Crystal; Method; Remark; Static permittivity of the film along the normal
I41/amd TiO2(112) on Fm-3m Pt(100); r2SCAN+rVV10; "it rests on a soft mode; this method missed its lab check"; 46.8